First-principles data

[r²SCAN] a Si dangling bond (backed by two Si and one O) with added H near the interface of HfSiO4 on Si(001), 0.7 Å into the Si from interface 1, the upper (001) face of Si against HfSiO4 (remark: one site in one model; this method missed its lab check): length of the Si-H bond, charge 0 = 1.483 Å, harmonic Si-H stretch wavenumber, charge state 0 = 2210 1/cm, anharmonic Si-H stretch wavenumber, charge state 0 = 2142 1/cm, harmonic Si–D stretching frequency, charge state 0 = 1590 1/cm, ν_anh(Si-D), charge 0 = 1555 1/cm
[HISS] interstitial O atom in the vicinity of the a-HfO₂/a-Al₂O₃ interface, 5.1 Å into the amorphous Al2O3 from interface 2, bonded to 2 O at charge +2, bonded to 3 Al at charge -2 (remark: one site in one model; a metastable level in HSE06; its depth differs with its charge; the same calculation in HSE06 missed its lab check): defect level (+2/+1) above EV of a-HfO₂ = 1.40 eV